| compound | system | functional | remark | result |
|---|---|---|---|---|
| α-cristobalite SiO2(101) with 4.9 NH2 per nm² | band of the antisymmetric N-H stretch of weakly hydrogen-bonded NH2 bonded to Si (8 modes per cell), 1.6 nm² cell | r2SCAN+rVV10 | such values missed their lab check in r2SCAN+rVV10; one of several forms of this termination | harmonic wavenumber (intensity-weighted mean) 3597 cm-1; harmonic wavenumber with D in place of H 2645 cm-1 |
| Si(001)-(2×1) surface terminated with hydrogen except at the reaction site | band of the antisymmetric deformation of GeH3 bonded to Ge (mixed with the antisymmetric deformation of GeH3 bonded to Si; 3 modes per cell) at the reacting site after the step Ge2H6(g) → GeH3* + GeH3* (at neighbouring atoms of two dimers in one row (bare Si and bare Ge)), simulation cell of 2.4 nm² | GGA-PBEsol | the product may have lower forms | harmonic wavenumber (intensity-weighted mean) 833 cm-1 |
| β-Si3N4(0001) surface terminated with 6.0 NH2 and 6.0 NH per nm² | band of the rock of CH3 bonded to N (the 3rd highest in wavenumber of 3 such; 4 modes per cell) at the reacting site after the step N-H* + SiMe2(NMe2)2 → N-SiMe(NMe2)2* + CH4, simulation cell of 1.5 nm² | GGA-PBEsol | such values missed their lab check in r2SCAN+rVV10; the product may have lower forms | harmonic wavenumber (intensity-weighted mean) 1049 cm-1 |
| hydroxylated (-111) surface of monoclinic HfO2 with 2.3 terminal OH/nm² and 2.3 bridging OH/nm² | band of the C-C stretch of CH bonded to two C (the 2nd highest in wavenumber of 3 such; one mode per cell) at the reacting site after the step OH* + aniline → NHPh* + H2O, simulation cell of 1.3 nm² | GGA-PBEsol | such values missed their lab check in r2SCAN+rVV10; the product may have lower forms | harmonic wavenumber 1361 cm-1 |
| bare Ru(0001) | band of the symmetric Ru-N stretch of N bonded to two C and two Ru (mixed with the motion of the slab's own bonds; one mode per cell) at the reacting site before the step NMe2* + H* → HNMe2 (earlier: HNMe2 dissociates at a bond to H), 1.0 nm² cell | r2SCAN+rVV10 | such values missed their lab check in r2SCAN+rVV10 | harmonic wavenumber 317 cm-1; harmonic wavenumber with D in place of H 294 cm-1 |
| H-covered 3C-SiC(001)-2×1 | band of the bend of SiH bonded to two C and Si (the higher in wavenumber of 2 such; one mode per cell) at the reacting site after the step CH3(g) + H* → CH4(g) (at a surface Si atom), simulation cell of 1.5 nm² | r2SCAN+rVV10 | the product may have lower forms; less sure, as it couples to atoms that were held | harmonic wavenumber 756 cm-1; harmonic wavenumber with D in place of H 564 cm-1 |
| (0001)-oriented α-Al2O3 with a hydroxylated surface (15.3 bridging OH sites/nm²) | band of the O-H stretch of hydrogen-bonded OH bonded to two Al (one mode per cell) at the reacting site after the step O-H* + SiMe2(NMe2)2 → O-SiMe2(NMe2)* + HNMe2, simulation cell of 1.4 nm² | rev-vdW-DF2 | such values missed their lab check in r2SCAN+rVV10; the product may have lower forms | harmonic wavenumber 3022 cm-1 |